DFT results

With r2SCAN meta-GGA, we obtain for Ag7In (Fm-3m, No. 225) an E_form of -0.03 eV/atom.